compound; symmetry; functional; calculated least direct gap [eV]
As₂SeS₂; #36; HSE06; 2.51
Cs2LiVS4; Fddd; PBE; 1.55